{"formula": "orthorhombic WTaO4", "sg": "Cmmm", "case": "under 5 GPa pressure", "xc": "PBEsol", "cell length a [Å]": 6.971, "cell parameter along the b axis [Å]": 7.011, "lattice constant c [Å]": 2.742, "D_calc [g/cm³]": 10.63, "mean nearest-neighbour (NN) spacing [Å]": 1.982, "W-site bond length averaged over the 6 nearest neighbours [Å]": 2.012}
{"formula": "KLaTi2O6", "sg": "Amm2", "case": "+1% uniaxial strain along [100]", "xc": "PBEsol", "cell length a [Å]": 7.883, "cell parameter along the b axis [Å]": 5.481, "lattice constant c [Å]": 5.480, "D_calc [g/cm³]": 5.186, "mean nearest-neighbour (NN) spacing [Å]": 2.095, "distance from titanium to the closest atom in its first coordination shell [Å]": 1.916}